DFT results

At the SevenNet-0 (machine-learned potential) level, Cr1 V7 (P-4m2) shows a bulk modulus B of 198 GPa.